Simulation summary

cubic ZnMg₃S₄ (P4̄3m), temperature: 600; Boltzmann equation in r²SCAN; mean κ_lat at T = 600 K obtained by solving the phonon Boltzmann equation with r2SCAN force constants: 7.98 W/(m·K); lattice thermal conductivity along the least conductive direction at 600 K (BTE, r2SCAN): 7.98 W/(m·K); lattice thermal conductivity anisotropy ratio κ_max/κ_min at 600 K (BTE, r2SCAN): 1.00; ⟨Γ/ω⟩ (phonon BTE, r2SCAN, 600 K): 2.08 %
orthorhombic Nb₈SrO₁₄ (Pbam), temperature: 600; Boltzmann equation in r²SCAN; mean κ_lat at T = 600 K obtained by solving the phonon Boltzmann equation with r2SCAN force constants: 2.08 W/(m·K); lattice thermal conductivity along the least conductive direction at 600 K (BTE, r2SCAN): 1.73 W/(m·K); lattice thermal conductivity anisotropy ratio κ_max/κ_min at 600 K (BTE, r2SCAN): 1.59; ⟨Γ/ω⟩ (phonon BTE, r2SCAN, 600 K): 3.90 %; proportion of κL due to wave-like phonon tunnelling at 600 K (Boltzmann equation, r2SCAN): 35.28 %
orthorhombic Al₅Sb₃Te₃ (Pmm2), temperature: 600; Boltzmann equation in r²SCAN+rVV10; mean κ_lat at T = 600 K obtained by solving the phonon Boltzmann equation with r2SCAN force constants: 3.58 W/(m·K); lattice thermal conductivity along the least conductive direction at 600 K (BTE, r2SCAN): 2.41 W/(m·K); lattice thermal conductivity anisotropy ratio κ_max/κ_min at 600 K (BTE, r2SCAN): 2.21; ⟨Γ/ω⟩ (phonon BTE, r2SCAN, 600 K): 1.26 %; proportion of κL due to wave-like phonon tunnelling at 600 K (Boltzmann equation, r2SCAN): 3.11 %